Computed values

DFT (PBE) predicts that a sheet of Sn₂Ge₂H has an average DOS within approximately ±0.2 eV of the Fermi level of 0.026 states/eV per atom.

DFT (r2SCAN) gives Hf at the Sc position in InSc₂YN₄ in I4/mmm (1 in 8) (remark: doubtful) a substitutional energy of 0.34 eV.

PBE+U predicts that ScLaBiFeO6 in R3 (remark: not the ground state; doubtful: it includes the strain energy of another functional's geometry) has a ScBi₂FeO₆–ScLa₂FeO₆ mixing energy (R3 endmembers as reference) of 8.669 meV atom⁻¹.

DFT (LDA) predicts that α-Ga₂O₃ in R3̄c has a calculated band gap of 2.29 eV. Measurements on it find a band gap of 5.1 eV (α, corundum).

PBE0@PBE predicts that beta-Si₃N₄ (0001) in P6₃/m (7.3 Å film) has a calculated band gap of 4.09 eV. Experiment gives bulk Si3N4 (amorphous) a band gap of 5.0 eV (stoichiometric).

SevenNet-l3i5 (machine-learned potential) predicts that CdZn₂Mg₄O₇ in C2/m has an isotropic aggregate VS of 3.774 km/s and a Debye temperature (elastic) of 573.5 K.

DFT (r2SCAN) predicts that rhombohedral perovskite AlBiO₃ (112̄0) (5.4 Å film) has an IP of 4.65 eV.

hybrid DFT (HSE06) predicts that CrPSe₄ in C2/m has a max. atomic spin moment ms of 3.168 Bohr magnetons.

DFT (PBE) gives BiRuY (110) in F4̄3m (4.7 Å film) a γ_surf of 0.80 J/m^2.

DFT (PBEsol) predicts that a neutral N vacancy (next to 1 Hf and 5 Ti) in HfTi4N5 in C2/m (30-atom cell) has a mean radial shift ⟨Δr⟩ of the defect's first neighbours (negative if inward) of 0.071 angstrom and a largest displacement of a host atom of 0.086 angstrom.

DFT (PBE) predicts that the (100) surface of Rh2Co4Ni in Imm2 (5.2 Å film) has a γ_surf of 2.25 J/m^2.

DFT (PBEsol) gives the (11-20) surface of wurtzite HgSe in P63mc (4.3 Å film) a γ_surf of 0.15 J/m^2.